Computed values

Crystal; Symmetry; Case; Theory; Result; expt.
CdS; R3m, No. 160; biaxially strained by -0.75% in the (111) plane; GGA-PBEsol; "calculated largest energy gap near the Fermi level 1.009 eV; calculated E_LUMO − E_HOMO 1.009 eV"; unstrained CdS (P63mc): band gap 2.4 eV (bulk)
AgPt; P4/mmm, No. 123; -; GGA-PBE; "density ρ 15.21 g/cc; average nearest-neighbor distance ⟨dNN⟩ 2.790 Å; average distance from Pt to its 12 nearest neighbors 2.863 Å; average distance from Ag to its 12 nearest neighbors 2.863 Å"; -